Calculated properties

Q: What does mBEEF give for the rhombohedral KAgF6(11-20) surface (R-3m) (3.8 Å film) (remark: doubtful: it includes the strain energy of another functional's geometry)?
A: The surface energy per unit area is 0.15 J/m2.

Q: What does r2SCAN give for the tetragonal YPt5Al2(100) surface (I4/mmm) (4.1 Å film)?
A: The surface energy per unit area is 1.73 J/m2.

Task: estimate the MS-B86bl result for the tetragonal Ca9In4(101) surface (I4/m) (14.7 Å film) (remark: doubtful: it includes the strain energy of another functional's geometry).
Answer: surface energy per unit area 0.59 J/m2

Task: estimate the LDA result for the hexagonal Zr6GeBi2(10-10) surface (P-62m) (19.8 Å film) (remark: doubtful: it includes the strain energy of another functional's geometry).
Answer: surface energy per unit area 1.47 J/m2

Task: estimate the LDA result for the orthorhombic TiRh6Al5(010) surface (Cmmm) (6.3 Å film) (remark: doubtful: it includes the strain energy of another functional's geometry).
Answer: surface energy per unit area 2.14 J/m2

Task: estimate the mBEEF result for the monoclinic PtSeTe(010) surface (C2/m) (4.0 Å film) (remark: doubtful: it includes the strain energy of another functional's geometry).
Answer: surface energy per unit area 0.52 J/m2

Q: What does r2SCAN give for the triclinic Pb7S2Se2Te3(100) surface (P-1) (8.9 Å film)?
A: The surface energy per unit area is 0.37 J/m2.

Q: What does HSE06 give for the (010) face of monoclinic potassium ditungstate (K2W2O7) (P21/c) (20.6 Å film)?
A: The surface energy per unit area is 0.18 J/m2.

Q: What does PET-OMat-S (machine-learned potential) give for the (11-20) surface of SrAuP (P-6m2) (6.4 Å film)?
A: The surface energy per unit area is 0.74 J/m2.

Q: What does MACE-MPA-0 (machine-learned potential) give for the trigonal Ru3Co2Ni(11-20) surface (P3m1) (7.9 Å film)?
A: The surface energy per unit area is 2.58 J/m2.

Q: What does PET-MAD-S 1.6 (machine-learned potential) give for the orthorhombic Hf5TaRu6(001) surface (Immm) (6.8 Å film)?
A: The surface energy per unit area is 2.46 J/m2.

Task: estimate the rVV10 result for the rhombohedral MgNiO3(0001) surface (R-3) (9.0 Å film) (remark: doubtful: it includes the strain energy of another functional's geometry).
Answer: surface energy per unit area 1.16 J/m2

Task: estimate the HSE06 result for the tetragonal Ta8Pt(100) surface (I4/mmm) (4.8 Å film) (remark: doubtful: it includes the strain energy of another functional's geometry).
Answer: surface energy per unit area 3.32 J/m2

Q: What does r2SCAN give for the (11-20) surface of RbLiRuF6 (P312) (10.6 Å film)?
A: The surface energy per unit area is 0.74 J/m2.

Task: estimate the PET-MAD-S 1.6 (machine-learned potential) result for the tetragonal Li2RaSiS4(100) surface (I-42m) (16.5 Å film).
Answer: surface energy per unit area 0.49 J/m2

Q: What does SOGGA give for the (100) surface of SrMg2PtIn (I4mm) (8.7 Å film) (remark: doubtful: it includes the strain energy of another functional's geometry)?
A: The surface energy per unit area is 0.89 J/m2.

Q: What does SevenNet-l3i5 (machine-learned potential) give for the monoclinic TaNbO5(010) surface (P21/m) (9.6 Å film)?
A: The surface energy per unit area is 0.74 J/m2.

Q: What does PET-MAD-S 1.6 (machine-learned potential) give for the tetragonal Mg4LaIr2(100) surface (P42/mnm) (8.4 Å film)?
A: The surface energy per unit area is 1.40 J/m2.

Task: estimate the r2SCAN result for the trigonal HfZrCN(11-20) surface (P3m1) (8.0 Å film).
Answer: surface energy per unit area 2.96 J/m2

Q: What does HSE06 give for the orthorhombic TaSn2(100) surface (Fddd) (5.6 Å film) (remark: doubtful: it includes the strain energy of another functional's geometry)?
A: The surface energy per unit area is 1.14 J/m2.

Task: estimate the MACE-MPA-0 (machine-learned potential) result for the trigonal Ir2RhCo3(11-20) surface (P3m1) (6.6 Å film).
Answer: surface energy per unit area 2.38 J/m2

Task: estimate the HISS result for the tetragonal V5Al4(110) surface (I4/mmm) (18.4 Å film) (remark: doubtful: it includes the strain energy of another functional's geometry).
Answer: surface energy per unit area 2.07 J/m2

Task: estimate the r2SCAN result for the tetragonal TiV2Cr(110) surface (P4/mmm) (6.2 Å film).
Answer: surface energy per unit area 2.45 J/m2

Q: What does LDA give for the (10-10) surface of MgZn2O3 (P-3m1) (7.8 Å film) (remark: doubtful: it includes the strain energy of another functional's geometry)?
A: The surface energy per unit area is 2.86 J/m2.

Task: estimate the r2SCAN result for the orthorhombic CaMgGe(001) surface (Pnma) (12.4 Å film).
Answer: surface energy per unit area 0.90 J/m2

Task: estimate the optB88-vdW result for the (100) surface of YPd2Ge2 (I4/mmm) (6.3 Å film) (remark: doubtful: it includes the strain energy of another functional's geometry).
Answer: surface energy per unit area 1.47 J/m2

Q: What does vdW-DF3-opt1 give for the (100) surface of Y2ZrP3 (I4/mmm) (9.7 Å film) (remark: doubtful: it includes the strain energy of another functional's geometry)?
A: The surface energy per unit area is 1.66 J/m2.

Q: What does PBEsol give for the tetragonal Y3ScIn4(110) surface (P4/mmm) (5.1 Å film)?
A: The surface energy per unit area is 1.05 J/m2.

Task: estimate the PBEsol result for the (100) surface of Mg2ScZn (I4/mmm) (6.8 Å film).
Answer: surface energy per unit area 1.17 J/m2

Q: What does r2SCAN give for the tetragonal VPd2Cu(110) surface (P4/mmm) (9.6 Å film)?
A: The surface energy per unit area is 1.93 J/m2.

Q: What does SevenNet-0 (machine-learned potential) give for the cubic aluminum arsenide(110) surface (10.0 Å film)?
A: The surface energy per unit area is 0.59 J/m2.

Task: estimate the HSE06 result for the rhombohedral BaThSb2(11-20) surface (R-3m) (9.2 Å film) (remark: doubtful: it includes the strain energy of another functional's geometry).
Answer: surface energy per unit area 0.79 J/m2